When cesium silver bismuth chloride in No. 164 is calculated with HSE06 hybrid DFT, the calculated least direct gap is 4.23 eV.
We ran HSE06 hybrid DFT on TlBSe$_3$ in No. 9 and found that its calculated least direct gap is 2.19 eV.
We ran HSE06 hybrid DFT on Cs$_2$LiLaBi$_2$ in No. 115 and found that its calculated least direct gap is 1.60 eV.
When Ca3Sm2Tc3O12 in P-1 is calculated with HSE06 hybrid DFT (remark: 4f levels left out), the calculated least direct gap is 1.82 eV.
We ran HSEsol on Cs$_2$SrBr$_2$Cl$_2$ in No. 139 and found that its calculated least direct gap is 5.69 eV, its density is 3.46 g/cm³ and its energy above competing phases is 10 meV/atom.
We ran r2SCAN+U on Co$_3$O$_2$(BO$_3$) in No. 10 and found that its calculated least direct gap is 1.82 eV.
When KNbS2 in P63/mmc is calculated with HSE06 hybrid DFT, the calculated least direct gap is 1.49 eV.
We ran r2SCANh on Ag$_2$SiS$_3$ in No. 36 and found that its calculated least direct gap is 2.84 eV, its density is 4.41 g/cm³ and its energy above competing phases is 11 meV/atom. In experiments on Ag2SiS3 (monoclinic, P21/c), the density is 4.3988 g/cm³ (calculated from X-ray cell).
We ran HSE06 hybrid DFT on lead(II) sulfate in No. 31 and found that its calculated least direct gap is 5.92 eV.
When magnesium cyanamide in No. 119 is calculated with r2SCANh, the calculated least direct gap is 5.28 eV and the density is 1.93 g/cm³.
When CsCuO in No. 123 is calculated with r2SCAN meta-GGA, the calculated least direct gap is 0.98 eV.
When Na2MnSiO4 in Pc is calculated with r2SCAN meta-GGA, the calculated least direct gap is 2.50 eV.